Task: estimate the r2SCAN result for Cr1 Ni1 Pd3 (space group C2/c, #15).
Answer: volume 14.0 Å3/atom

Task: estimate the r2SCAN result for Al4 Au2 La3 (space group C2/m, #12).
Answer: volume 24.4 Å3/atom

Task: estimate the r2SCAN result for In3 Si1 Y2 (space group Pmm2, #25).
Answer: volume 24.2 Å3/atom

Q: What does r2SCAN give for ordered Mg2PdGe0.5Si0.5 (space group P-6m2, #187)?
A: The volume is 17.5 Å3/atom.